DFT results

transition-state theory on r²SCAN+rVV10 gives the etch step (*O)2(*SiH)SiH + HCl(g) → (*O)2SiHCl + *SiH2 (HCl breaking the Si-Si dimer bond; O inserted in two of its back bonds) on Si(100)(2×1)-H, one H atop each dimer atom (lateral cell area of 1.18 nm²) (remark: this method missed its lab check on barriers) a log10 of the rate per empty site in s⁻¹ for gas-phase reactant at 1 Torr crossing the barrier at 25 °C of -14.3, a log10 of the rate per empty site in s⁻¹ for gas-phase reactant at 1 Torr crossing the barrier at 250 °C of -6.8, a log10 of the rate per empty site in s⁻¹ for gas-phase reactant at 1 Torr crossing the barrier at 600 °C of -2.7 and a log10 of the rate constant (s⁻¹) from the adsorbed state at 25 °C of -7.1.
transition-state theory on HSE06-D3(BJ)//r²SCAN+rVV10 with a CCSD(T) cluster correction gives the etch step (*O)3Si(CH3) + HCl(g) → (*O)3SiCl + CH4(g) (HCl replacing CH3) on amorphous SiO2 slab with 4.1 Si-bound CH3 groups per nm² of surface (surface Si with pre-reaction bonds to O of 1.61, 1.64 and 1.66 Å and to C of 1.84 Å, of which the 1.84 Å one breaks, lateral cell area 1.45 nm²) (remark: r2SCAN+rVV10 missed its lab check on barriers; may include the release of crowding strain; one patch of a glass that a learned potential made; one site of one small amorphous model) a log10 reaction rate (s⁻¹ per free site, from gas, 1 Torr, 25 °C) of -33.8, a log10 reaction rate (s⁻¹ per free site, from gas, 1 Torr, 250 °C) of -18.1, a log10 reaction rate (s⁻¹ per free site, from gas, 1 Torr, 600 °C) of -9.7, a log10 of the rate constant in s⁻¹ for reaction from the adsorbed state at 25 °C of -29.9, a log10 of the rate constant in s⁻¹ for reaction from the adsorbed state at 250 °C of -12.0 and a log10 of the rate constant in s⁻¹ for reaction from the adsorbed state at 600 °C of -2.5.